Sr2FeO3S (#129) by DFT-HSE06 → calculated spin-resolved band gap (one channel) 1.80 eV
CsGdP4O12 (#14) by DFT-r2SCAN → total magnetic moment per atom 0.39 Bohr magnetons per atom
Fr2PuO2Cl4 (#12) by r2SCAN+U → absolute value of the spin moment μ_S at the Pu site (SOC included) 1.52 Bohr magnetons, total spin magnetization with SOC 1.88 μB per formula unit
YNb2O5N (#1) by DFT-r2SCAN → energy above the ground-state hull 59 meV per atom, E_coh 6.91 eV/atom, ρ_calc 5.55 g cm⁻³